{"compound": "cubic Cu2S (copper(I) sulfide)", "space_group": "No. 224", "system": "biaxial ε∥ = +3%, (001) plane", "method": "DFT-PBEsol", "calculated band gap [eV]": 0.95, "measured": "unstrained Cu2S (phase not stated): band gap 1.2 eV (0 K)"}
{"compound": "cubic TiOsTe", "space_group": "No. 216", "method": "DFT-PBEsol", "shear modulus (Hill average) [GPa]": 65.54, "Young's modulus (Hill average) [GPa]": 174.9, "elastic constant C11 [GPa]": 259.9, "elastic constant C12 [GPa]": 134.1, "elastic constant C44 [GPa]": 67.38}
{"compound": "tetragonal NaNdBiI", "space_group": "No. 123", "method": "DFT-PBE", "remark": "doubtful: the run may have ended in a false, metastable or unconverged electronic or spin state", "calculated band gap [eV]": 0.00}
{"compound": "PtRhCu2", "space_group": "C2/m", "method": "SevenNet-0 (machine-learned potential)", "volume [Å³ per atom]": 13.7}